NaCeSe4 in P4/nbm / r2SCAN+rVV10 / Ce magnetic moment: 0.95 μB